[DFT (r2SCAN)] Mn4FeRu3Ni4Al4 [P-43m]: calculated band gap = 0.00 eV
[GW (G0W0@r2SCAN)] InAlO3 [R3c], -1% biaxial strain in the (0001) plane: calculated band gap = 4.66 eV
[HSE06@PBE] Ca2NCl [R-3m], +3% shear strain between [1-100] and [11-20]: calculated band gap = 3.58 eV
[DFT-PBEsol] RaPbCl6 [R-3], at the lattice parameters of RaSnCl6: calculated band gap = 1.33 eV